Computed values

With DFT-r2SCAN, we obtain for Ag3 Ba2 Sn1 Zn4 (space group #115) a n(Sn 5s) per atom summed over filled states of 1.8, an occupied Sn 5s band center relative to the Fermi level of -7.26 eV, a n(Sn 5p) per atom summed over filled states of 3.9 and an occupied Sn 5p band center relative to the Fermi level of -2.46 eV.
Calculations on Ca1 Zn5 (space group #62) with DFT-r2SCAN yield a n(Zn 3d) per atom summed over filled states of 10 and an occupied Zn 3d band center relative to the Fermi level of -7.57 eV.
With DFT-r2SCAN, we obtain for FrZnF3 (space group Pm-3m) a n(Zn 3d) per atom summed over filled states of 10, a centroid of the occupied Zn 3d PDOS (E_VBM = 0) of -3.52 eV, a n(F 2p) per atom summed over filled states of 5.8 and a centroid of the occupied F 2p PDOS (E_VBM = 0) of -1.76 eV.
Calculations on Cl6 K1 U1 V1 (space group #163) with r2SCAN+U+rVV10 yield a n(V 3d) per atom summed over filled states of 3.6, a centroid of the occupied V 3d PDOS (E_VBM = 0) of -2.23 eV, a n(Cl 3p) per atom summed over filled states of 5.5 and a centroid of the occupied Cl 3p PDOS (E_VBM = 0) of -4.87 eV.
Calculations on Hf4WIn3 (space group P4/mmm) with DFT-r2SCAN yield a n(Hf 5d) per atom summed over filled states of 3.1, an occupied Hf 5d band center relative to the Fermi level of -2.12 eV, a n(W 5d) per atom summed over filled states of 5.1, an occupied W 5d band center relative to the Fermi level of -2.02 eV, a n(In 5s) per atom summed over filled states of 1.1 and an occupied In 5s band center relative to the Fermi level of -6.44 eV.
With r2SCAN+rVV10, we obtain for Br8 La6 Te1 (space group #148) a n(La 5d) per atom summed over filled states of 2.1, an occupied La 5d band center relative to the Fermi level of -3.15 eV, a n(La 4f) per atom summed over filled states of 0.2, an occupied La 4f band center relative to the Fermi level of -2.01 eV, a n(Te 5s) per atom summed over filled states of 1.5 and an occupied Te 5s band center relative to the Fermi level of -12.39 eV.
Calculations on Ru1 Sn1 Y4 (space group #15) with DFT-r2SCAN yield a n(Sn 5p) per atom summed over filled states of 3.3 and an occupied Sn 5p band center relative to the Fermi level of -2.09 eV.
Calculations on spinel cadmium indium oxide (space group #227) with DFT-r2SCAN yield a n(Cd 4d) per atom summed over filled states of 9.9, a centroid of the occupied Cd 4d PDOS (E_VBM = 0) of -6.05 eV, a n(In 5s) per atom summed over filled states of 0.5, a centroid of the occupied In 5s PDOS (E_VBM = 0) of -4.09 eV, a n(In 5p) per atom summed over filled states of 0.7 and a centroid of the occupied In 5p PDOS (E_VBM = 0) of -2.49 eV.
With DFT-r2SCAN, we obtain for Ce1 Ni1 P1 (space group #194) a n(Ce 5d) per atom summed over filled states of 2.4, an occupied Ce 5d band center relative to the Fermi level of -2.93 eV, a n(Ce 4f) per atom summed over filled states of 1.1, an occupied Ce 4f band center relative to the Fermi level of -0.66 eV, a n(Ni 3d) per atom summed over filled states of 8.8 and an occupied Ni 3d band center relative to the Fermi level of -2.20 eV.
Calculations on Ga1 Mo1 Ti1 V1 (space group #216) with DFT-r2SCAN yield a n(Ti 3d) per atom summed over filled states of 2.9, an occupied Ti 3d band center relative to the Fermi level of -2.02 eV, a n(V 3d) per atom summed over filled states of 3.9, an occupied V 3d band center relative to the Fermi level of -1.82 eV, a n(Mo 4d) per atom summed over filled states of 5.4 and an occupied Mo 4d band center relative to the Fermi level of -2.36 eV.
Calculations on C12H8CoN8 (space group P-1) with r2SCAN+rVV10 yield a n(H 1s) per atom summed over filled states of 0.6 and a centroid of the occupied H 1s PDOS (E_VBM = 0) of -6.82 eV.
Calculations on Au3 Ir1 Zn6 (space group #11) with DFT-r2SCAN yield a n(Ir 5d) per atom summed over filled states of 8.6, an occupied Ir 5d band center relative to the Fermi level of -2.61 eV, a n(Au 5d) per atom summed over filled states of 9.8, an occupied Au 5d band center relative to the Fermi level of -5.19 eV, a n(Zn 3d) per atom summed over filled states of 10 and an occupied Zn 3d band center relative to the Fermi level of -7.77 eV.